compound & space group & system & method & remark & smallest-magnitude principal value of the ²⁹Si hyperfine tensor [MHz] & median-magnitude eigenvalue of A(²⁹Si) [MHz] & largest-magnitude principal component of A(²⁹Si) [MHz] \\
\hline
diamond cubic elemental silicon & Fd$\bar{3}$m & interstitial niobium (Nb$_\text{i}$), charge 0, spin 1/2, about C3v symmetry, nucleus: Si with 4 Si at 2.31 to 2.40 Å and 1 Nb at 2.52 Å, 2.52 Å from the atom with the most spin & hybrid DFT (HSE06) & sensitive to the k-mesh; rough, as it's sensitive to the k-mesh; the isotropic part lacks core polarization & 27.1 & 31.2 & 31.2 \\